DFT results

reaction MoOCl4(g) + 3 CH3OH(g) → Mo(s) + 3 HCHO(g) + 4 HCl(g) + H2O(g) by ωB97M(2) with measured sublimation enthalpies (remark: the same calculation in ωB97M-V missed its lab check) => ΔH<sub>r</sub> at 298 K 2.54 eV
reaction 1/3 Ru3(CO)12(g) → Ru(s) + 4 CO(g) by ωB97M(2) with measured sublimation enthalpies (remark: the same calculation in ωB97M-V missed its lab check) => ΔH<sub>r</sub> at 298 K 2.49 eV